Calculated properties

crystal	symmetry	functional	remark	mean electronic relative permittivity	long-wavelength refractive index (mean over directions)
Ca$_{3}$PF$_{3}$	P2$_{1}$/m	DFT-PBEsol	doubtful	4.077	2.019